Simulation summary

Ga4AlBN6 (R3), +2% uniaxial strain along [0001], other dimensions held
functional: DFT-PBEsol
static dielectric constant: 11

MgLa2HfO6 (R-3)
functional: PET-OMAD-S+D3(BJ) (machine-learned potential)
remark: without LO-TO splitting
highest zone-center phonon frequency: 684 cm⁻¹

monoclinic Mg3BeSeTeS2 (Cm, #8), -1.6% [010] uniaxial strain
functional: DFT (r2SCAN)
volume: 24 Å³ per atom

hexagonal Ni2La2GeSi (P-6m2, #187)
functional: revTPSS
density of states within about 0.2 eV of the Fermi level: 0.936 states/eV per atom

rhombohedral Si3H12GaN (R3m, #160)
functional: vdW-DF-cx
calculated band gap: 4.4 eV

Ag (Fm-3m), +1.6% uniaxial strain along [111], other dimensions held
functional: DFT (r2SCAN)
resistivity times mean free path, ρλ (in the basal plane): 8.543 10⁻¹⁶ Ω m²
resistivity times mean free path, ρλ (along c): 8.681 10⁻¹⁶ Ω m²
energy relative to the unstrained cell: 2.002 meV/atom
uniaxial stress, positive in tension: 2.469 GPa

Na2LaScSeS3 (Pm), +1% biaxial strain in the (010) plane
functional: WC
energy relative to the unstrained cell: 1.332 meV/atom
mean in-plane stress, positive in tension: 0.889 GPa

hexagonal SnRhTi (P6_3/mmc, #194)
functional: PET-OMAD-S (machine-learned potential)
elastic constant C44: 18.34 GPa
Poisson's ratio (Hill average): 0.383
longitudinal speed of sound in a polycrystal: 4.837 km/s
transverse speed of sound in a polycrystal: 2.109 km/s
elastic Debye temperature: 279.3 K

tetragonal AlCuRhPt (P4_2/mmc, #131)
functional: HISS
calculated band gap: 0.0 eV

trigonal HfSSe (P3m1, #156)
functional: rev-vdW-DF2
volume: 23 Å³ per atom

Ta2Si (I4/mcm), -1.2% uniaxial strain along [100]
functional: hybrid DFT (HSE06)
calculated band gap: 0.0 eV
measured: unstrained Ta2Si (I4/mcm): band gap 0 eV (metallic, no gap)

monoclinic InAlLa2O6 (P2_1/c, #14)
functional: DFT (r2SCAN)
mean electron effective mass: 0.63 electron masses

tetragonal GaRu3 (I4/mmm, #139), in the Mn3Ga lattice
functional: MACE-MPA-0 (machine-learned potential)
lowest optical phonon at the zone centre (negative if imaginary): 150.3 cm⁻¹

CaGa2P2O7 (R32)
functional: DFT (r2SCAN)
static dielectric constant: 10

Heusler AlCu2Ti
functional: DFT-PBEsol
formation energy: -0.3 eV per atom

orthorhombic ordered Rb0.5Li0.5I (Immm, #71)
functional: DFT-PBEsol
hole mass (harmonic mean over directions): 0.868 m_e
highest zone-centre vibration of the computed cell: 330.1 cm⁻¹

La2Cu2Al5Ga (Amm2)
functional: optB88-vdW
remark: doubtful: it includes the strain energy of another functional's geometry
energy of mixing from LaCuGa3 and LaCuAl3 in the I4mm structure: -19.16 meV/atom

trigonal Sc2MgGeO6 (P-3m1, #164), +0.8% equibiaxial strain in (0001)
functional: DFT-PBEsol
energy relative to the unstrained cell: 0.808 meV/atom
mean in-plane stress, positive in tension: 1.411 GPa

Al2PSb (R3m), at 4 GPa
functional: PET-OMAD-S (machine-learned potential)
volume: 23 Å³ per atom

rhombohedral ErRbTe2 (R-3m, #166), in the KErTe2 lattice
functional: DFT (r2SCAN)
mean Fermi velocity: 0.754 10⁵ m/s
spin polarisation near the Fermi level: -83.70 %
largest spin moment on one atom: 2.699 μB

CuIrGa2 (Fm-3m)
functional: PET-OMAD-S (machine-learned potential)
elastic constant C11: 142.3 GPa
elastic constant C12: 170.7 GPa
elastic constant C44: 51.53 GPa

orthorhombic Au2RbPTe4 (I222, #23)
functional: WC
formation energy: -0.2 eV per atom

orthorhombic AlSrSi (Cmcm, #63)
functional: hybrid DFT (HSE06)
density of states within about 0.2 eV of the Fermi level: 0.366 states/eV per atom

orthorhombic Hf2ZnCaO6 (Imm2, #44)
functional: DFT-PBEsol
lowest optical phonon at the zone centre (negative if imaginary): -70.46 cm⁻¹
mean electronic relative permittivity: 4.763
long-wavelength refractive index (mean over directions): 2.182

orthorhombic CdCu2SiS2Se2 (Fmm2, #42)
functional: mBEEF
volume: 21 Å³ per atom

trigonal Sn2SiS2Se4 (P3m1, #156)
functional: DFT (LDA)
remark: doubtful: the gap is so narrow that the bands may be crossed or inverted
calculated band gap: 0.1 eV

rhombohedral RaLi4Sb2 (R-3m, #166), -1% equibiaxial strain in (0001)
functional: HSEsol
calculated smallest direct gap: 1.408 eV
energy relative to the unstrained cell: 1.274 meV/atom
mean in-plane stress, positive in tension: -0.851 GPa

tetragonal LiZr2Mg2 (I4/mmm, #139)
functional: PET-OMat-S (machine-learned potential)
remark: doubtful: it relaxed to a cell whose proportions differ from the given one's by over 8%
formation energy: 0.2 eV per atom

AlS (P63/mmc)
functional: optPBE-vdW
remark: without LO-TO splitting
highest zone-center phonon frequency: 486 cm⁻¹

Li5VO5 (C2/m)
functional: CAM-B3LYP
volume: 9 Å³ per atom

monoclinic MoWSnS6 (Cm, #8)
functional: rVV10
calculated band gap: 0.2 eV

Ga2Al2PAs3 (Fmm2), -1.5% biaxial strain in the (001) plane
functional: PET-OMat-S (machine-learned potential)
energy relative to the unstrained cell: 3.501 meV/atom
mean in-plane stress, positive in tension: -1.681 GPa